DFT results

According to HISS, interstitial O near the interface of amorphous SiO2 on amorphous InGaZnO4 (5.1 Å into the amorphous InGaZnO4 from interface 1, bonded to 1 O at charge +2, bonded to 1 Ga + 1 In + 1 Zn at charge 0) (remark: one site in one model; includes a wider rearrangement of the stack; the defect moves or rebonds away from this site; not converged with the cell's size; its depth differs with its charge; the same calculation in HSE06 missed its lab check) has a Fermi level above the amorphous InGaZnO$_4$ VBM at which charge states +2 and 0 have equal formation energy of 2.08 eV.
According to HISS, an O vacancy with added N near the interface of amorphous Al2O3 on amorphous InGaZnO4 (6.6 Å into the amorphous InGaZnO4 from interface 2) (remark: one site in one model; a metastable level in HSE06; the glass itself may hold the carrier; the defect moves or rebonds away from this site; includes a wider rearrangement of the stack; an unsure charge correction; its depth differs with its charge; the same calculation in HSE06 missed its lab check) has a Fermi level above the amorphous InGaZnO$_4$ VBM at which charge states +3 and +2 have equal formation energy of 2.94 eV.
According to r2SCAN, an O vacancy with 2 La occupying the place of 2 neighboring Hf in the interfacial region of amorphous HfO$_2$ on amorphous InGaZnO$_4$ (a-HfO$_2$ side of interface 1, d = 5.7 Å) (remark: one site in one model; a metastable level in HSE06; involves a charge at which the stack's own anions bond to each other; the same calculation in HSE06 missed its lab check) has a Fermi level above the amorphous InGaZnO$_4$ VBM at which charge states +2 and +1 have equal formation energy of 1.28 eV.